First-principles data

Q: What does HSE06 give for MgZnCdSnSe$_4$ in I$\bar{4}$?
A: The lowest zone-center optical phonon frequency (negative if imaginary) is 46.30 1/cm.

Q: What does PET-MAD-S 1.6 (machine-learned potential) give for In$_2$Ga$_2$PSb$_3$ in P3m1?
A: The shear modulus (VRH average) is 26.62 GPa, the aggregate Young's modulus Y (VRH) is 67.69 GPa, the stiffness matrix element C11 is 86.26 GPa, the stiffness matrix element C12 is 32.96 GPa, the stiffness matrix element C13 is 24.74 GPa and the stiffness matrix element C33 is 108.1 GPa.